DFT results

A 2D sheet of CoTe₂ (two monolayers in the same orientation, tellurium above cobalt) was studied in rev-vdW-DF2, where its cell length a equals 3.651 Å, its mean NN distance equals 2.538 Å, its separation of the outermost nuclei along the surface normal equals 8.816 Å and its interlayer separation d (center to center) equals 5.965 Å.

Within PBE+D3(BJ), Mo4S3Se4Te (P3m1) is found to have a cell length a of 3.255 Å, a c lattice constant of 25.16 Å, a density of 6.644 g cm⁻³, a mean NN distance of 2.483 Å and a mean interatomic distance between molybdenum and its 6 nearest neighbouring atoms of 2.506 Å.

PbSnSTe (R3m) was studied in DFT-PBE, where its cell length a equals 4.388 Å, its c lattice constant equals 21.60 Å, its density equals 6.716 g cm⁻³, its mean NN distance equals 3.021 Å and its mean interatomic distance between sulfur and its 6 nearest neighbouring atoms equals 3.001 Å.

A sheet of HfSe2 (two layers, turned 180°, Se over Se) was studied in PBE+D3(BJ), where its cell length a equals 3.724 Å, its mean NN distance equals 2.669 Å, its separation of the outermost nuclei along the surface normal equals 9.859 Å and its interlayer separation d (center to center) equals 6.693 Å.

Within rev-vdW-DF2, a sheet of PbSb2Te4 (two layers, turned 180°, Te over Sb) is found to have a cell length a of 4.365 Å, a mean NN distance of 3.100 Å, a separation of the outermost nuclei along the surface normal of 25.45 Å and an interlayer separation d (center to center) of 14.18 Å.

Within rVV10, a sheet of NbS2 (two layers, parallel, S over S) is found to have a cell length a of 3.411 Å, a mean NN distance of 2.504 Å, a separation of the outermost nuclei along the surface normal of 9.523 Å and an interlayer separation d (center to center) of 6.426 Å.

Within PBE+D3(BJ), a 2D sheet of SSeZr (two monolayers in the same orientation, selenium above zirconium) is found to have a cell length a of 3.692 Å, a mean NN distance of 2.598 Å, a separation of the outermost nuclei along the surface normal of 9.111 Å and an interlayer separation d (center to center) of 6.064 Å.

A 2D sheet of S₂Ta (parallel-stacked bilayer with S in the hollow position) was studied in PBE+D3(BJ), where its cell length a equals 3.306 Å, its mean NN distance equals 2.469 Å, its separation of the outermost nuclei along the surface normal equals 9.118 Å and its interlayer separation d (center to center) equals 5.980 Å.

C₂NbTaV (R3m, rhombohedral) was studied in DFT-r2SCAN, where its cell length a equals 3.093 Å, its c lattice constant equals 21.66 Å, its density equals 9.681 g cm⁻³, its mean NN distance equals 2.143 Å and its mean interatomic distance between niobium and its 3 nearest neighbouring atoms equals 2.144 Å.

Within PBE+D3(BJ), a 2D sheet of Al₂CuS₄ (bilayer, parallel stacking, S above subsurface S) is found to have a cell length a of 3.549 Å, a mean NN distance of 2.262 Å, a separation of the outermost nuclei along the surface normal of 20.93 Å and an interlayer separation d (center to center) of 11.82 Å.

Within PBE+D3(BJ), a 2D sheet of BiScSe₂Te is found to have a cell length a of 4.046 Å, a mean NN distance of 2.827 Å and a separation of the outermost nuclei along the surface normal of 6.777 Å.

Within PBE+D3(BJ), a sheet of SiSSe is found to have a cell length a of 3.374 Å, a mean NN distance of 2.373 Å and a separation of the outermost nuclei along the surface normal of 2.761 Å.

NaCl-type BaTe was studied in DFT-PBEsol, where its cell length a equals 6.959 Å, its density equals 5.221 g cm⁻³, its mean NN distance equals 3.480 Å and its mean interatomic distance between tellurium and its 6 nearest neighbouring atoms equals 3.480 Å. As measured, it has a = 6.986 Å (NaCl type) and a density of 5.13 g/cm³ (298 K).

Ag₃Li (I4/mmm, tetragonal) was studied in DFT-r2SCAN, where its cell length a equals 4.038 Å, its c lattice constant equals 8.124 Å, its density equals 8.289 g cm⁻³, its mean NN distance equals 2.855 Å and its mean interatomic distance between silver and its 12 nearest neighbouring atoms equals 2.861 Å.

Within PBE+D3(BJ), a sheet of YCl (two layers, parallel, Cl over Cl) is found to have a cell length a of 3.672 Å, a mean NN distance of 2.760 Å, a separation of the outermost nuclei along the surface normal of 16.23 Å and an interlayer separation d (center to center) of 9.870 Å.

A 2D sheet of ordered InSe₀.₅S₀.₅ (bilayer, 180° twist, Se on top of In) was studied in PBE+D3(BJ), where its cell length a equals 3.951 Å, its mean NN distance equals 2.598 Å, its separation of the outermost nuclei along the surface normal equals 13.54 Å and its interlayer separation d (center to center) equals 8.255 Å.